Computed values

At the AM05 level, TiIn2AlO6 [R3] shows a magnetic moment of 0.08 Bohr magnetons per atom.

According to rVV10, C12H8O4S4 [#20] (under biaxial strain of -1.2% in the (001) plane) (remark: doubtful) has a harmonic mean of the directional hole effective masses of 9.313 mₑ.

At the DFT-PBEsol level, intermetallic LaPt4In [#65] shows an E_form of -0.78 eV atom⁻¹.

According to DFT-HSE06, the nickel zinc arsenide NiZnAs [#216] has a mean atomic volume of 14.8 A^3/atom.

According to PBEsol+U, Ti4Ge3O [#65] has a mean atomic volume of 15.5 A^3/atom.

According to DFT-PBEsol, the erbium platinum oxide ErPtO2 [#166] has a magnetic moment of 0.79 Bohr magnetons per atom.

At the DFT-r2SCAN level, KB2BiO6 [#148] shows a mean atomic volume of 13.5 A^3/atom.

At the DFT-PBEsol level, intermetallic Au3Cd4 [#139] shows a bulk modulus B0 of 97 GPa.

According to DFT-r2SCAN, SrCuZnGe2 [I-4m2] has a mean atomic volume of 19.2 A^3/atom.

According to MACE-MPA-0 (machine-learned potential), BaAuAg [C2/m] (-2.25% uniaxial strain along [100], other dimensions held) has an E_strained − E_unstrained of 2.761 meV/atom and an applied uniaxial stress (σ > 0 for tension) of -1.342 GPa.

According to DFT-r2SCAN, Ti2VAu [P42/mmc] has an E_form of -0.29 eV atom⁻¹.

According to DFT-PBEsol, intermetallic Sc2IrCo [#141] has a mean atomic volume of 15.5 A^3/atom.

At the DFT-PBEsol level, intermetallic AgCu2In5 [#8] (under biaxial strain of -2.4% in the (001) plane) (remark: doubtful: the k-mesh, or the interpolation on it, may be too coarse) shows a D(E) averaged from about 0.2 eV below to about 0.2 eV above EF of 0.325 states/eV per atom.

At the AM05 level, intermetallic Co3Ni [#166] (under biaxial strain of +3% in the (0001) plane) shows a magnetic moment of 1.39 Bohr magnetons per atom.

At the SevenNet-0 (machine-learned potential) level, CaAu3Ni2 [P6/mmm] shows a bulk modulus B0 of 132 GPa.

According to MACE-MPA-0 (machine-learned potential), Sr3Ni2O5 [Immm] has a VRH shear modulus G of 48.55 GPa, an isotropic Young's modulus in the Voigt–Reuss–Hill (VRH) scheme of 119.9 GPa, a polycrystalline Poisson's ratio ν (Hill average) of 0.235, a longitudinal acoustic velocity (polycrystalline average) of 5.155 km/s, a transverse acoustic velocity vT in polycrystalline form of 3.035 km/s and a Debye characteristic temperature from elastic data of 410.7 K.